Computed values

rutile TiO2 with 4 Zn for Ti and 8 Ta for Ti in 12 formula units, lowest arrangement found, stress-free, space group P42/mnm, the ideal rutile cell's axes a ≤ b
functional: LDA
remark: the same calculation in PBEsol on the r2SCAN+rVV10 structure missed its lab check
ε<sub>∞</sub> along a: 5.57
electronic dielectric constant ε<sub>∞</sub> along b: 5.57
high-frequency dielectric constant along c: 5.97

defective BaZrO<sub>3</sub> in the perovskite structure with 1 O vacancy and 2 Zr-site Ga per 8 f.u., lowest arrangement found, stress-free, space group Amm2, pseudocubic axes a ≤ b ≤ c
functional: GGA-PBEsol
remark: the same calculation in PBEsol on the r2SCAN+rVV10 structure missed its lab check
ε<sub>∞</sub> along a: 4.87
electronic dielectric constant ε<sub>∞</sub> along b: 4.87
high-frequency dielectric constant along c: 4.74

(La + W)-doped rutile TiO<sub>2</sub> (16-f.u. cell, Ti sites substituted with 2 La and 1 W), lowest arrangement found, stress-free, space group P1, the ideal rutile cell's axes a ≤ b
functional: PBEsol on r2SCAN+rVV10 geometries
remark: this method missed its lab check; the rutile cell is partly reconstructed; the rutile cell can't hold a distortion that may lower it
ε<sub>∞</sub> along a: 6.11
electronic dielectric constant ε<sub>∞</sub> along b: 6.09
high-frequency dielectric constant along c: 6.73

superlattice of alternating (111) layers of perovskite CaTiO<sub>3</sub> and CaHfO<sub>3</sub>, 1 and 1 cation planes in turn, stress-free, space group P21/c, pseudocubic axes a ≤ b ≤ c
functional: GGA-PBEsol
remark: the same calculation in PBEsol on the r2SCAN+rVV10 structure missed its lab check
ε<sub>∞</sub> along a: 5.20
electronic dielectric constant ε<sub>∞</sub> along b: 5.25
high-frequency dielectric constant along c: 5.25

perovskite-phase CaTiO<sub>3</sub> with 1 lanthanum and 1 sodium co-substituted for calcium in every 8 formula units, lowest arrangement found, stress-free, space group Pm, pseudocubic axes a ≤ b ≤ c
functional: PBEsol on r2SCAN+rVV10 geometries
remark: this method missed its lab check
ε<sub>∞</sub> along a: 6.27
electronic dielectric constant ε<sub>∞</sub> along b: 6.14
high-frequency dielectric constant along c: 6.16

perovskite-phase SrTiO<sub>3</sub> with Ba occupying 4 of the Sr sites in 8 formula units, one quasi-random cell, (110) film at 0% biaxial strain, space group Cc, pseudocubic axes a ≤ b
functional: GGA-PBEsol
remark: the same calculation in PBEsol on the r2SCAN+rVV10 structure missed its lab check; for one orientation of the dopants
ε<sub>∞</sub> along a: 6.09
electronic dielectric constant ε<sub>∞</sub> along b: 6.09
high-frequency dielectric constant along c: 6.09

perovskite CaTiO<sub>3</sub> with 2 substitutional Bi_Ca and 1 V_Ca in 8 formula units, lowest arrangement found, stress-free, space group Pm, pseudocubic axes a ≤ b ≤ c
functional: GGA-PBEsol
remark: the same calculation in PBEsol on the r2SCAN+rVV10 structure missed its lab check
ε<sub>∞</sub> along a: 6.72
electronic dielectric constant ε<sub>∞</sub> along b: 6.51
high-frequency dielectric constant along c: 6.65

rock-salt MgO with 1 Zr for Mg and 1 Mg vacancy in 16 formula units, lowest arrangement found, stress-free, space group I4/mmm, pseudocubic axes a ≤ b ≤ c
functional: PBEsol on r2SCAN+rVV10 geometries
remark: this method missed its lab check
ε<sub>∞</sub> along a: 3.34
electronic dielectric constant ε<sub>∞</sub> along b: 3.34
high-frequency dielectric constant along c: 3.33

superlattice of alternating (001) layers of anatase TiO<sub>2</sub> and HfO<sub>2</sub>, 5 and 1 cation planes in turn, stress-free, space group C2221, the ideal anatase cell's axes a ≤ b
functional: LDA
remark: the same calculation in PBEsol on the r2SCAN+rVV10 structure missed its lab check
ε<sub>∞</sub> along a: 6.45
electronic dielectric constant ε<sub>∞</sub> along b: 6.45
high-frequency dielectric constant along c: 5.77

perovskite CaTiO3 with 1 In for Ti and 1 interstitial H in 8 formula units, lowest arrangement found, stress-free, space group P1, pseudocubic axes a ≤ b ≤ c
functional: PBEsol on r2SCAN+rVV10 geometries
remark: this method missed its lab check
ε<sub>∞</sub> along a: 5.63
electronic dielectric constant ε<sub>∞</sub> along b: 5.52
high-frequency dielectric constant along c: 5.50

CaTiO<sub>3</sub> in the perovskite structure with 1 Na and 1 Ta substituting for Ca and Ti, respectively, per 8 f.u., one quasi-random cell, stress-free, space group P1, pseudocubic axes a ≤ b ≤ c
functional: PBEsol on r2SCAN+rVV10 geometries
remark: this method missed its lab check
ε<sub>∞</sub> along a: 6.05
electronic dielectric constant ε<sub>∞</sub> along b: 6.01
high-frequency dielectric constant along c: 5.95

Ga-doped SrZrO<sub>3</sub> perovskite with 1 Ga on Zr sites and 1 interstitial hydrogen per 8 f.u., lowest arrangement found, stress-free, space group P1, pseudocubic axes a ≤ b ≤ c
functional: PBEsol on r2SCAN+rVV10 geometries
remark: this method missed its lab check
ε<sub>∞</sub> along a: 4.61
electronic dielectric constant ε<sub>∞</sub> along b: 4.60
high-frequency dielectric constant along c: 4.54

(La, Li) co-doped rutile TiO<sub>2</sub> (2 Ti-site La and 2 interstitial Li in 8 f.u.), lowest arrangement found, stress-free, space group P1, the ideal rutile cell's axes a ≤ b
functional: GGA-PBEsol
remark: the same calculation in PBEsol on the r2SCAN+rVV10 structure missed its lab check; the rutile cell is partly reconstructed
ε<sub>∞</sub> along a: 4.92
electronic dielectric constant ε<sub>∞</sub> along b: 4.80
high-frequency dielectric constant along c: 5.08

Ruddlesden-Popper Ba4Ti3O10, (001) film at -2% biaxial strain, space group Fmm2, the ideal Ruddlesden-Popper cell's axes a ≤ b
functional: PBEsol on r2SCAN+rVV10 geometries
remark: this method missed its lab check
ε<sub>∞</sub> along a: 6.04
electronic dielectric constant ε<sub>∞</sub> along b: 6.04
high-frequency dielectric constant along c: 5.70

BaTiO<sub>3</sub> in the perovskite structure with 2 La and 2 Sc substituting for Ba and Ti, respectively, per 8 f.u., one quasi-random cell, stress-free, space group Cm, pseudocubic axes a ≤ b ≤ c
functional: PBEsol on r2SCAN+rVV10 geometries
remark: this method missed its lab check
ε<sub>∞</sub> along a: 5.71
electronic dielectric constant ε<sub>∞</sub> along b: 5.71
high-frequency dielectric constant along c: 5.70

defective anatase TiO<sub>2</sub> (16 f.u. cell, 4 Ti → Sb, 1 Ti vacancy), lowest arrangement found, stress-free, space group P1, the ideal anatase cell's axes a ≤ b
functional: LDA
remark: the same calculation in PBEsol on the r2SCAN+rVV10 structure missed its lab check
ε<sub>∞</sub> along a: 5.63
electronic dielectric constant ε<sub>∞</sub> along b: 5.59
high-frequency dielectric constant along c: 5.43

superlattice of alternating (111) layers of perovskite BaTiO<sub>3</sub> and CaTiO<sub>3</sub>, 3 and 1 cation planes in turn, stress-free, space group P1, pseudocubic axes a ≤ b ≤ c
functional: LDA
remark: the same calculation in PBEsol on the r2SCAN+rVV10 structure missed its lab check
ε<sub>∞</sub> along a: 6.32
electronic dielectric constant ε<sub>∞</sub> along b: 6.31
high-frequency dielectric constant along c: 5.77

defective anatase TiO<sub>2</sub> (16 f.u. cell, 4 Ti → P, 1 Ti vacancy), lowest arrangement found, stress-free, space group P1, the ideal anatase cell's axes a ≤ b
functional: PBEsol on r2SCAN+rVV10 geometries
remark: this method missed its lab check
ε<sub>∞</sub> along a: 5.11
electronic dielectric constant ε<sub>∞</sub> along b: 4.59
high-frequency dielectric constant along c: 4.55

perovskite SrHfO3 with 1 Zn for Hf and 1 O vacancy in 8 formula units, lowest arrangement found, stress-free, space group P1, pseudocubic axes a ≤ b ≤ c
functional: PBEsol on r2SCAN+rVV10 geometries
remark: this method missed its lab check
ε<sub>∞</sub> along a: 4.37
electronic dielectric constant ε<sub>∞</sub> along b: 4.40
high-frequency dielectric constant along c: 4.42

KNbO<sub>3</sub> with the perovskite structure, (110) film at -2% biaxial strain, space group Amm2, pseudocubic axes a ≤ b
functional: r2SCAN+rVV10
remark: not checked against measurements; from finite fields, so perhaps 2-3% low
ε<sub>∞</sub> along a: 4.89
electronic dielectric constant ε<sub>∞</sub> along b: 4.89
high-frequency dielectric constant along c: 5.28

Ruddlesden-Popper phase Ca<sub>4</sub>Zr<sub>3</sub>O<sub>10</sub>, (001) film at -2% biaxial strain, space group P21/c, the ideal Ruddlesden-Popper cell's axes a ≤ b
functional: GGA-PBEsol
remark: the same calculation in PBEsol on the r2SCAN+rVV10 structure missed its lab check; the Ruddlesden-Popper cell can't hold tilts that may lower it
ε<sub>∞</sub> along a: 4.48
electronic dielectric constant ε<sub>∞</sub> along b: 4.48
high-frequency dielectric constant along c: 4.40

In-doped anatase TiO<sub>2</sub> with 1 In on the Ti sublattice and 1 H at interstitial sites per 16 f.u., lowest arrangement found, stress-free, space group Pm, the ideal anatase cell's axes a ≤ b
functional: PBEsol on r2SCAN+rVV10 geometries
remark: this method missed its lab check
ε<sub>∞</sub> along a: 6.68
electronic dielectric constant ε<sub>∞</sub> along b: 6.35
high-frequency dielectric constant along c: 6.03

perovskite SrZrO3 with 1 Zn for Zr and 2 Nb for Zr in 8 formula units, lowest arrangement found, stress-free, space group P-1, pseudocubic axes a ≤ b ≤ c
functional: LDA
remark: the same calculation in PBEsol on the r2SCAN+rVV10 structure missed its lab check
ε<sub>∞</sub> along a: 4.84
electronic dielectric constant ε<sub>∞</sub> along b: 4.81
high-frequency dielectric constant along c: 4.83

anatase cell of 16 TiO<sub>2</sub> units in which boron replaces 1 of the titanium atoms and fluorine replaces 1 of the oxygen atoms, lowest arrangement found, stress-free, space group P1, the ideal anatase cell's axes a ≤ b
functional: PBEsol on r2SCAN+rVV10 geometries
remark: this method missed its lab check
ε<sub>∞</sub> along a: 6.43
electronic dielectric constant ε<sub>∞</sub> along b: 6.22
high-frequency dielectric constant along c: 6.00